clean TiC(100), butanethiol adsorbed, slab cell with a surface area of 1.21 nm² | r2SCAN+rVV10 | minimum S(molecule)–Ti(surface) distance: 2.70 Å | net QTAIM (Bader) charge of the adsorbed species: -0.02 e